First-principles data

## perovskite SmNiO3(010) (space group Pnma, #62), terminated by a half-occupied layer of O over Ni and, on the other side, terminated by a half-occupied layer of O over SmO
DFT-r2SCAN results
mean surface energy γ: 1.86 J/m2
isotropic part of the mean tensile surface stress: 0.9 N/m

## ZnBe3Se4(310) (space group P-43m, #215), terminated by Be (out of Be2Se2) over Se (out of ZnBeSe2), Be2Se (out of Be2Se2), BeSe2 (out of ZnBeSe2) and Be2Se2, from the bulk band edges
DFT-HSE06 results
ionization potential (IP): 6.51 eV

## La2NBr2F (space group Ibam), F vacancy
r2SCAN with HSE06 band edges results
zero-phonon line for hole capture in charge state 0: 2.31 eV
lattice reorganization energy λ (h⁺ capture, initial q = 0): 0.69 eV
⟨ħω⟩ (h⁺ capture, initial q = 0): 35 meV
lower bound on the electron–phonon coupling strength (Huang–Rhys S) for hole capture at defect charge 0: 19.5
classical barrier height Eb for nonradiative h⁺ capture at q = 0: 0.95 eV
vertical emission energy for radiative hole capture by the 0 state: 1.62 eV

## YPdZn (space group Pnma), (210) surface, ending in Pd over Y
DFT-r2SCAN results
surface energy γ: 1.15 J/m2